SiH2(NHtBu)2 adsorbed on α-cristobalite SiO2(101) with 4.9 single silanols per nm², non-dissociative adsorption, θ = 0.61 nm⁻²; ωB97M-V//r²SCAN+rVV10 (remark: the same calculation in r2SCAN+rVV10 missed its lab check); adsorption energy, negative when adsorption is favourable -1.11 eV